SiMe3(NHSiMe3) adsorbed on bare Ge(100), with buckled dimers (p(2×2)) (coverage 0.78 per nm², intact) was studied in r2SCAN+rVV10, where its shortest N(adsorbate)-Ge(surface) bond length equals 2.22 Å, its maximum change in Si–N bond length upon adsorption equals 0.098 Å, its maximum change in Si–C bond length upon adsorption equals -0.026 Å and its maximum change in N–H bond length upon adsorption equals 0.017 Å.
Within r2SCAN with a full core hole, an O atom (neighbours Ga at 1.87 Å (which has 5 O), In at 2.05 Å (5 O), In at 2.14 Å (6 O); 1.94 Å from the defect) at an O vacancy (charge +2; the missing O was bonded to 3 In; nearest metals In at 2.3 Å, In at 2.5 Å, In at 2.7 Å, In at 3.2 Å and Ga at 3.5 Å) in non-crystalline InGaZnO4 formed by cooling at 270 kelvin per picosecond (1 eV broadening, energy scale calibrated to ZnO's measured peak) (remark: not checked against measurements; a learned potential made the glass) is found to have an O K-edge σ_abs at peak 1 of 4 of 0.83 Mb, an absolute height of the 2nd of 4 peaks in the oxygen K-edge absorption spectrum of 0.69 Mb, an O K-edge XANES peak cross-section (peak 3 of 4) of 0.93 Mb and an O K-edge XAS intensity at the top of peak 4 of 4 (as a cross section) of 0.38 Mb.
Within r2SCAN-D4//ωB97X-D3(BJ), the gas-phase dissociation BCl2(dmp) → BCl(dmp) + Cl (dmp: 3-dimethylaminopropyl) (remark: not checked against measurements) is found to have a bond dissociation energy (BDE) at 0 K of 4.88 eV.
Within rev-vdW-DF2, the reaction CCH2CH2CCCH2CHC* + O* → CCH2CH2CCCHCHC* + OH* on Ir(111) (remark: a much lower path may exist) is found to have a C–H distance in the transition state, breaking bond of 1.32 Å, a TS H···O distance (bond formation) of 1.27 Å, an abs(ν_imag) at the TS, rigid slab of 1250 cm-1, a Q_ads^TS (Bader, net) of -1.26 e and a ΔZPE‡ (forward) of -0.16 eV.
Within rev-vdW-DF2, the dissociation of AlH(hfac)* into AlH* and hfac* on Ru(0001) (hfac: hexafluoroacetylacetonate) (remark: this method puts whole depositions too far uphill) is found to have a reaction energy E_rxn, non-interacting separate adsorbates of 1.00 eV.
The etch step CF3I(g) → CF3 (on 1 O and 1 Ti) + I (on 1 Ti) (CF3I breaking its C-I bond) on clean TiO2-terminated (001) surface of tetragonal SrTiO3 (1.21 nm² cell) was studied in r2SCAN+rVV10, where its ZPE correction to Ea (from the adsorbed state) equals -0.04 eV, its change in zero-point energy from the separated reactants to the transition state equals -0.02 eV, its zero-point energy correction to the pre-reaction adsorption energy equals 0.02 eV and its ZPVE correction to ΔE_rxn (product relative to separated reactants) equals 0.07 eV.
An O atom (bonded to 3 In; to 4 In without the defect; 3.70 Å from the defect) at an O vacancy (charge +2; the missing O was bonded to 4 In; nearest metals In at 2.0 Å, In at 2.1 Å, In at 2.3 Å, In at 2.6 Å and In at 3.4 Å) in amorphous In-Zn oxide (In:Zn = 2:1) was studied in DFT (r2SCAN) (remark: such values missed their lab check; a learned potential made the glass), where its ¹⁷O C_Q equals 3.13 MHz and its quadrupole asymmetry parameter η equals 0.02.
Within r2SCAN+rVV10, a polar tetragonal (P4mm) PbTiO3(001) slab between the (001) faces of two short-circuited platinum electrodes (16 cation planes thick, ending in TiO2 below and PbO above, fcc Pt strained to fit the film, abrupt single-domain model, polarized toward the top interface, planes counted from the interface that the polarization points away from) (remark: not checked against measurements) is found to have a LDOS at EF (cation plane 7) of 1.5e-06 per eV per cation, a LDOS at EF (cation plane 8) of 1.1e-06 per eV per cation, a LDOS at EF (cation plane 9) of 1.7e-06 per eV per cation, a LDOS at EF (cation plane 10) of 8.7e-06 per eV per cation, a LDOS at EF (cation plane 11) of 2.8e-05 per eV per cation and a LDOS at EF (cation plane 12) of 0.00013 per eV per cation.
A C atom (bonded to 2 H and 2 C; one of 2 alike) of intact adsorbed BuSH on bare RuAl (110) substrate (coverage 1.00 per nm²) was studied in r2SCAN ΔSCF on r2SCAN+rVV10 geometries (remark: not checked against measurements; at best metastable, as a reacted form is lower; the hole is probably overscreened in this small cell; a charge-transfer final state, so the main line may lie higher), where its core-level C 1s binding-energy shift (relative to C bonded to 2 H and 2 C in gaseous BuSH, 1.52 and 1.53 Å from its heavy neighbours, after adding the adsorbate-free surface's work function) equals -0.51 eV and its final-state (screening) part of the C 1s shift (relative to C bonded to 2 H and 2 C in gaseous BuSH, 1.52 and 1.53 Å from its heavy neighbours, after adding the adsorbate-free surface's work function) equals -1.65 eV.
The recoil ejection of Al from the surface of adsorbate-free Al(100) (kick along the outward normal to the Al atom, which has 8 Al-Al bonds to the surface and is outermost, 1.27 nm² cell at 0 K, one trajectory after a recoil of 4.473 eV) was studied in r2SCAN molecular dynamics, where its instantaneous restoring force experienced by Al at time 9.34 fs equals 0.82 eV/Å, its instantaneous restoring force experienced by Al at time 19.43 fs equals 1.04 eV/Å, its instantaneous restoring force experienced by Al at time 28.42 fs equals 1.11 eV/Å, its instantaneous restoring force experienced by Al at time 40.16 fs equals 1.14 eV/Å, its instantaneous restoring force experienced by Al at time 53.35 fs equals 1.12 eV/Å and its instantaneous restoring force experienced by Al at time 65.9 fs equals 1.04 eV/Å.
the SiHI2 adsorbate on the Co/Si-terminated CoSi(100) facet was studied in RPBE//rev-vdW-DF2 (remark: the same calculation in rev-vdW-DF2 missed its lab check), where its formation energy (gas-phase references: HI, SiH4, H2) equals -2.48 eV.
aluminum replacing zirconium paired with a vacancy of oxygen at the 180-degree domain wall on (010) in polar orthorhombic (Pca21) ZrO2 (with the tetragonal pattern reversed and the polar layers in register, which is locally Pbca, charge +1, defect at (0, 0, 0) and (-0.25, -0.25, 0.25) of the non-polar parent's cell, 3-fold O site, one defect per 54 Å² of wall) was studied in HSE06 on r2SCAN+rVV10 geometries (remark: not checked against measurements; uncorrected for its images' field, which can attract the wall), where its binding energy between defect and domain wall, Eb > 0 for attraction equals 0.044 eV and its unsigned energy difference of the defect between the two domains equals 0.000 eV.
Within LAK on r2SCAN geometries, an O atom (bonded to 3 Ga; 3.45 Å from the defect) at an O vacancy (charge +2; the missing O was bonded to 3 Ga; nearest metals Ga at 2.4 Å, Ga at 2.5 Å, Ga at 2.6 Å, Ga at 3.5 Å and Ga at 3.5 Å) in amorphous Ga2O3 (remark: such values missed their lab check; a learned potential made the glass; includes a lasting rearrangement of the glass) is found to have a ¹⁷O C_Q of 5.21 MHz.
SiCl3I* decomposition to SiCl2I* + Cl* on the Si termination of C49-TiSi2(021) in the a < c < b cell setting was studied in harmonic transition-state theory on r2SCAN+rVV10//rev-vdW-DF2 (remark: the same calculation in rev-vdW-DF2 missed its lab check on barriers), where its log₁₀ of the forward rate constant kf (s⁻¹) at 200 °C equals 5.3, its log₁₀ of the forward rate constant kf (s⁻¹) at 300 °C equals 6.6, its log₁₀ of the forward rate constant kf (s⁻¹) at 400 °C equals 7.4 and its log10 γ at 300 °C, γ = reaction probability per gas-surface collision equals -6.8.
The reaction [C2H3O2]* + HfCp(NMe2)3 → NMe2* + [C2H3O2]Hf(C5H5)(NMe2)2 (HfCp(NMe2)3 = (cyclopentadienyl)tris(dimethylamido)hafnium) at a full inhibitor layer of acetic acid (bound by AcOH + OH* → C2H3O2* + H2O; 3.4 per nm²) on amorphous SiO2 with 4.1 OH per nm² (1.45 nm² cell) was studied in rev-vdW-DF2//r2SCAN+rVV10 (remark: not checked against measurements; one patch of a glass that a learned potential made; the separated products may be too high; the slab has a lower form), where its energy of the separated products relative to the separated reactants equals -0.39 eV.
An ordered monolayer of the phosphonic acid C8H19O3P (R-PO(OH)2 → RPO3H* + H*, R = octyl, H* on a surface anion) on bare rutile TiO2(110) (2.61 molecules per nm², 1 per cell) was studied in rev-vdW-DF2 (remark: not checked against measurements; sensitive to the slab's thickness), where its grafting energy per molecule from the vapour onto the ungrafted surface (favourable when negative) equals -3.14 eV and its reaction energy per unit area relative to the uncoated surface and gas-phase molecules (negative = favorable) equals -8.2 eV/nm².